DFT results

We ran r²SCAN+rVV10 on the reaction SiHCl3(g) → SiHCl2* + Cl* (dissociative adsorption) at the two atoms of one dimer (bare Si and bare Si) on Si(001)-(2×1) with H on the surrounding sites and one Ga atom in the nearest non-bonded equivalent top-layer site (no H bonded to Ga, surface unit cell of 2.36 nm²) and found that its zero-point energy correction to the activation energy from the adsorbed state is -0.02 eV, its ZPE contribution to the saddle-point energy relative to the separated reactants is -0.01 eV, its zero-point correction to E_ads before reaction is 0.01 eV and its ΔE_ZPE of the product state, referenced to the separated reactants is 0.03 eV.
We ran dielectric-dependent range-separated hybrid r²SCAN on C substituting for O in free-standing monolayer SnO (remark: a further charge may be stable) and found that its thermodynamically stable charge state with the Fermi level at mid-gap is -1 e, its most positive thermodynamically stable charge is 2 e and its lowest stable charge state is -2 e.
We ran r²SCAN+rVV10 on the etch step Cl2(g) → Cl (on a further Si) + Cl (on the site's own Si and its neighbour H), with the surface's Si-H (the named bond) parted (the first reaction of Cl2 near the Si-H end group's bond of (*Si)(*SiH)2SiH) on H/Si(110) at a coverage of one H on every top-layer Si atom (computational cell spanning 1.25 nm² in the surface plane) and found that its change Δp in the outward component of the cell's electric dipole moment from the starting surface to the activated complex is -0.66 e Å, its Hirshfeld (stockholder) charge of the reacting hydrogen atom in the activated complex is 0.03 e and its outward supercell dipole with surface-bound products minus that of the starting surface is -0.09 e Å.
We ran scalar-relativistic LDA on an isolated neutral Fe–Re atom pair (lowest-energy state found, separate α and β spatial orbitals) (remark: unlike r2SCAN's) and found that its difference between the numbers of majority- and minority-spin electrons at 0.5 Å is 1 and its difference between the numbers of majority- and minority-spin electrons at 2 Å is 3.
When the gas-phase DEA channel C₂HCl₃ + e⁻ → CCl₂ + CHCl⁻ (parent molecule: trichloroethylene) is calculated with ωB97M-V//ωB97X-D3(BJ) (remark: not checked against measurements), the thermochemical onset at 0 K is 4.52 eV.
We ran PBEsol (partly with r²SCAN force constants) + T-matrix and Boltzmann transport on a vacancy on O's site in beta-Ga2O3 [C2/m] (threefold (two tetrahedral Ga neighbors) O site, neutral, 1e20 defects/cm³, averaged over directions) (remark: the same calculation in r2SCAN missed its lab check; a lower structure may have been missed; this charge state may not be the stable one) and found that its lattice contribution to thermal conductivity at 300 K including boundary scattering with L_b = 20 nm is 5.29 W/(m K), its lattice contribution to thermal conductivity at 300 K including boundary scattering with L_b = 100 nm is 8.40 W/(m K) and its lattice contribution to thermal conductivity at 300 K including boundary scattering with L_b = 1000 nm is 12.6 W/(m K).
We ran ωB97M-V//PBE0-D3(BJ) on the gas-phase reaction Mo(NtBu)2(NMe2)2 → Mo(NtBu)2(NMe2) + NMe2 (remark: not checked against measurements) and found that its reaction enthalpy for bond cleavage at 298 K is 300.7 kJ/mol, its ΔG (298 K, 1 bar) is 241 kJ/mol, its ΔG (500 K, 1 bar) is 199 kJ/mol and its ΔG (700 K, 1 bar) is 158 kJ/mol.
When the loss of one H atom from adsorbed NH₃ to the Mo(111) surface, leaving NH₂* and H* is calculated with rev-vdW-DF2 (remark: this method missed its lab check), the activation energy from the adsorbed reactant is 0.80 eV and the apparent activation barrier, referenced to the gas-phase reactant is -0.29 eV.
When vanadium interstitial in amorphous W₂N (largest interstitial voids as initial sites, relaxed, arithmetic mean over sites) is calculated with r²SCAN (remark: a learned potential made the glass), the Bader charge of V at the transition state of the easiest hop is 1.43 e, the V_Bader(V) at the lowest-barrier saddle point is 9.2 Å3, the V magnetic moment at the saddle point of the easiest hop is 0.7 μB and the nearest-neighbor distance of V at the saddle point of the lowest-barrier hop is 1.96 Å.
We ran RPBE//rev-vdW-DF2 on HfNBr₂* → HfNBr* + Br* on Hf/N-terminated HfN(100) (remark: this method puts whole depositions too far uphill; the program warned about an electronic state) and found that its ΔE_rxn (species adsorbed separately) is 0.23 eV.
When bis(cyclopentadienyl)ruthenium adsorbed on a full inhibitor layer of bis(dimethylamino)dimethylsilane (bound by SiMe2(NMe2)2 → SiC6H17N2* + ½ H2; 1.9 per nm²), less one molecule per cell, on bare Ru(0001) slab (cell footprint 1.57 nm²) is calculated with transition-state theory on optB88-vdW//r²SCAN+rVV10 (remark: not checked against measurements; it binds more strongly between the inhibitors; rates may be too high at low temperature; with estimated vibrations), the k_B T² d ln k_des/dT for molecular desorption at 250 °C is 1.05 eV, the log10 k_des (k_des in s⁻¹) for desorption of the intact molecule at 150 °C is 3.8, the log10 k_des (k_des in s⁻¹) for desorption of the intact molecule at 250 °C is 6.2 and the log10 k_des (k_des in s⁻¹) for desorption of the intact molecule at 350 °C is 7.8.
When a C atom (in C8H8O2Ru; bonded to O and Ru; one of 2 alike) of the adsorbed product of the step Ru(chd)(CO)3 → Ru(chd)(CO)2* + CO (chd = 1,3-cyclohexadiene) on β-Si₃N₄(0001) surface with 6.0 NH₂ and 6.0 NH groups per nm² (adsorption density 0.67 nm⁻²) is calculated with r²SCAN ΔSCF on r²SCAN+rVV10 geometries (remark: its lab check passed, but had no case like this; the product may have lower forms), the C 1s binding energy (referenced to the vacuum level of the adsorbate-free surface, calibrated to one measured line) is 290.57 eV.
When the etch step (*Si)SiF3 + HF(g) → *SiH + SiF4(g) (HF breaking the last Si-Si back bond; once the site has reacted with 2 F2) on Si₀.₅Ge₀.₅(100) (2×1) reconstruction with one F on each atom of the dimers (starting bonds around one Si of the site, in Å: r(Si–F) = 1.56, 1.59 and 1.60, r(Si–Si) = 2.34, lateral cell area 1.22 nm²) is calculated with r²SCAN+rVV10 (remark: one random arrangement of the alloy), the d_Si-H (new bond, product) is 1.48 Å.
We ran PBEsol ΔSCF on r²SCAN+rVV10 geometries on a Ru atom (in H3O4Ru; bonded to 4 O, and to 2 Si and C of the surface) of reacted RuO4 (split into ORu (on C and Si) and 3 × OH (with H from the slab, on Si)) on H-terminated 4H-SiC(0001) (one H per surface Si) (adsorption density 1.02 nm⁻²) (remark: not checked against measurements; other products may be lower; less sure for a transition metal in a compound) and found that its XPS chemical shift of Ru 3d5/2 vs. Ru bonded to 4 O in RuO₄(g) is -9.15 eV.
When an indium monovacancy (VIn) in InGaZnO₄ (IGZO) [P2/m] (Ga and Zn ordered in rows, charge -2, spin 1/2, on the In site with 6 O at a mean 2.19 Å, about Cs symmetry, nucleus: Ga with 5 O at 1.87 to 2.17 Å, 4.8 Å from the atom with the most spin, mean of 2 alike) is calculated with DD-PBE0 on HSE06 geometries, the ⁶⁹Ga quadrupolar coupling constant C_Q is 8.55 MHz and the N↑ − N↓ in the atom's Voronoi cell is 0.000 electrons.
We ran HSE06 on Si on La's site next to interstitial O in hexagonal La2O3 [P-3m1] (in its lowest form at each charge) (remark: not checked against measurements) and found that its E_f(strained) − E_f(unstrained) for q = -1 at E_F = E_VBM, hydrostatic ΔV/V_0 = -1.5% is 95 meV, its E_f(strained) − E_f(unstrained) for q = -1 at E_F = E_VBM, hydrostatic ΔV/V_0 = +1.5% is -107 meV, its strain-induced shift in formation energy under -2% in-plane biaxial strain on (001), q = -1, E_F = E_VBM is -326 meV, its strain-induced shift in formation energy under +2% in-plane biaxial strain on (001), q = -1, E_F = E_VBM is 8 meV, its formation enthalpy change of the defect in charge state -1 with uniaxial loading along [100] to -1% strain, preferred orientation, Fermi energy at the valence-band edge is -121 meV and its formation enthalpy change of the defect in charge state -1 with uniaxial loading along [100] to +1% strain, preferred orientation, Fermi energy at the valence-band edge is -48 meV.
We ran r²SCAN-D4//ωB97X-D3(BJ) on the BI₂⁺ + Cl + 2e⁻ channel in electron ionization of gaseous BClI₂ (remark: not checked against measurements) and found that its thermochemical onset at 0 K is 11.71 eV.
We ran ωB97M-V/SMD//B3LYP-D4 on the second intermediate in the aqueous oxidation of the Ga-P bond of Ga(OH)2(H2O)-PH2 (a cluster model of GaP) by H2O2 with H3O⁺ (3 further explicit waters, etchant at 1 mol/L, its parts already together, multistep oxidation; at this point: with the bond whole and no new group other than water on the metal after the oxidant has split) and found that its Wiberg bond order between the central Ga and the leaving P is 0.81, its IAO-derived charge of the gallium center is 1.15 e and its IAO partial charge of the leaving phosphorus atom is 0.98 e.
We ran r²SCAN-D4//rev-vdW-DF2 on the sublimation 1/2 Hf2(C6H18N4Si)2(NMe2)4(s) → HfC10H30N6Si(g) (C6H18N4Si has SMILES CN(C)[Si]([N-2])(N(C)C)N(C)C) (P21/c molecular crystal with 2 formula units in the primitive unit cell) (remark: the same calculation in rev-vdW-DF2 missed its lab check on differences between like compounds) and found that its energy of sublimation in the static-lattice approximation is 297.0 kJ/mol and its ΔH_subl at T = 298 K is 292.8 kJ/mol.
When gaseous CoCp(CO)(NH3) (name: ammine(carbonyl)(cyclopentadienyl)cobalt) is calculated with ωB97M-V//ωB97X-D3(BJ) (remark: a ground state's spin is unsure), the E(cation, optimized) − E(cation, neutral geometry) is -0.56 eV.
When the reaction MoI₄* + Si* → MoI₃* + SiI* on Si-terminated tetragonal MoSi₂(112) is calculated with harmonic transition-state theory on RPBE//rev-vdW-DF2 (remark: a lower path, on which other bonds change too, may exist), the log10 of the forward rate constant in s⁻¹ at 200 °C, per site at unit coverages is 2.3, the log10 of the forward rate constant in s⁻¹ at 300 °C, per site at unit coverages is 4.1 and the log10 of the forward rate constant in s⁻¹ at 400 °C, per site at unit coverages is 5.3.
When the bound B–vacancy pair, with the vacancy on the Ti site, in TiAl (titanium aluminide) [P4/mmm] (B with 4 Ti and 8 Al neighbors) is calculated with r²SCAN (remark: not checked against measurements; run without spin, though r2SCAN would give the crystal moments; it has a very soft mode at the vacancy, so its vibrations are rough), the interstitial B–vacancy binding energy including zero-point energy (positive = attractive) is 0.32 eV.
When an O atom (bonded to 3 In and 1 Zn; 2.70 Å from the defect) at interstitial H (charge +1; as a hydroxyl; nearest metals Zn at 2.4 Å, In at 2.5 Å, Zn at 2.6 Å, In at 2.6 Å and In at 2.7 Å) in amorphous In-Zn-O with In:Zn = 1:1 is calculated with r²SCAN (remark: such values missed their lab check; a learned potential made the glass), the ¹⁷O QCC (C_Q) is -2.18 MHz and the electric-field-gradient (EFG) asymmetry η is 0.70.
We ran HSEsol on lithium incorporated on the magnesium sublattice (LiMg) in MgO (magnesium oxide) (most stable geometry for each charge state) (remark: the supercell may bias an open shell's anisotropy; not checked against measurements) and found that its algebraically smallest eigenvalue of P_ij, the elastic dipole tensor, in the 0 charge state (positive if the crystal expands) is -0.2 eV, its P_2 (q = 0), elastic dipole tensor eigenvalue with P_1 ≤ P_2 ≤ P_3 (positive for expansion) is -0.2 eV and its maximum eigenvalue of the elastic dipole tensor P_ij for q = 0 (positive = expansive) is 0.5 eV.
When the gas-phase ligand exchange MoCl4 + Zn(C2H5)2 → Mo(C2H5)Cl3 + Zn(C2H5)Cl is calculated with ωB97M-V//ωB97X-D3(BJ), the ratio of the Eckart tunneling-corrected to the uncorrected rate constant for the highest TS at 100 °C is 1, the ratio of the Eckart tunneling-corrected to the uncorrected rate constant for the highest TS at 200 °C is 1, the ratio of the Eckart tunneling-corrected to the uncorrected rate constant for the highest TS at 300 °C is 1 and the ratio of the Eckart tunneling-corrected to the uncorrected rate constant for the highest TS at 400 °C is 1.
We ran rev-vdW-DF2//r²SCAN+rVV10 on the reaction benzaldehyde → C7H5O* + H* (by C-H scission) on bare Cu(111) slab (cell footprint 0.88 nm²) (remark: r2SCAN+rVV10 missed its lab check on barriers) and found that its transition-state energy relative to the adsorbed state is 0.82 eV and its TS energy relative to separated reactants is 0.36 eV.
When the aqueous cleavage of the Ge-O bond of Ge(GeH3)3-OH (a cluster model of germanium) by HF2⁻ (with 3 extra explicit water molecules and 1 M etchant, via an associative route) is calculated with ωB97M-V/SMD//B3LYP-D4 (remark: this method missed its lab check), the E_elec(PC) rel. to isolated reactants is -58.0 kJ/mol.
We ran r²SCAN+rVV10//rev-vdW-DF2 on AlH(CH₃)₂Br* + TaBr₄* → Ta(CH₃)Br₄* + AlH(CH₃)Br* on Al₃Ta(110) (Al termination) (remark: the same calculation in rev-vdW-DF2 missed its lab check; a lower path, on which other bonds change too, may exist; only an estimate, as no saddle converged) and found that its activation barrier from reactants adsorbed at infinite separation is 2.08 eV.
When the reaction [C2H3O2]* + Mo(PhEt)2 → [C2H3O2]Mo(PhEt)* + PhEt (Mo(PhEt)2 = bis(ethylbenzene)molybdenum) at a full inhibitor layer of acetic acid (bound by AcOH → C2H3O2* + ½ H2; 5.6 per nm²) on TiN (100), bare (surface cell area 1.78 nm², p = 10 Pa) is calculated with transition-state theory on r²SCAN+rVV10 (remark: not checked against measurements; a spectator ligand has slipped on or left its metal; an unconfirmed saddle; with estimated vibrations), the Arrhenius activation energy for reaction from the adsorbed state (250 °C) is 3.51 eV, the log10 of the prefactor of the reaction from the adsorbed state in s⁻¹ at 250 °C is 12.8, the log10[k(250 °C)/s⁻¹] for the adsorbed precursor state reacting is -21.0, the base-10 logarithm of the reverse rate coefficient in s⁻¹ at 250 °C is -1.9 and the log10 of the reactive sticking coefficient at 250 °C is -34.8.
We ran rev-vdW-DF2 on the reaction cyclo[C(CH3)(SiH)CHCHCHCH]* → (MeCp)* + SiH* on Sc/Si-terminated ScSi(010) (axes c < a < b) and found that its d(C–Si) at the transition state for the bond being cleaved is 2.16 Å, its ν_imag of the transition state (magnitude, slab frozen) is 48 cm^-1, its net Bader charge on the adsorbate in the activated complex is -1.10 e and its ZPE correction to E_a,fwd is -0.01 eV.
We ran CCSD(T)//PBE0-D3(BJ) on the gas-phase reaction SbCl2(hmds) → SbCl2 + hmds (hmds: bis(trimethylsilyl)amido) (remark: not checked against measurements) and found that its reaction enthalpy for bond cleavage at 298 K is 315.2 kJ/mol.
When an isolated neutral Ag–Sn atom pair (pair potential normalized to the Coulomb repulsion of the bare nuclei, lowest electronic state obtained) is calculated with scalar-relativistic r²SCAN (remark: not checked against measurements), the screening function at an interatomic distance of 2.4 Å is -0.000118.